Computed values

- BaCaHfTiO6 in I-4, at 2.5 GPa: DFT (LDA) (V − V_0)/V_0 -1.318 %